1. Si, carbon-vacancy complex (V_Si–C_Si), charge +1, spin 1/2, about C3v symmetry, nucleus: Si with 4 Si at 2.35 to 2.36 Å, 5.55 Å from the atom with the most spin, mean of 3 alike: PBEsol on HSE06 geometries (remark: sensitive to the k-mesh; the isotropic part lacks core polarization) isotropic ²⁹Si hyperfine parameter A_iso -6.41 MHz, anisotropic part b of the silicon-29 hyperfine interaction (where A∥ = a + 2b) -1.64 MHz